Computed values

amorphous mixed oxide of indium, gallium and zinc in the atomic proportions 2:1:3, O atom (neighbours Ga at 1.87 Å (which has 5 O), Zn at 1.97 Å (4 O), In at 2.18 Å (6 O), In at 2.49 Å (6 O)), pristine, quenched model 6, 1 eV broadening, energies calibrated against the measured ZnO peak by r2SCAN with a full core hole (remark: such values missed their lab check; a learned potential made the glass) → energy of the 5th of 5 peaks in the oxygen K-edge X-ray absorption spectrum 546.1 eV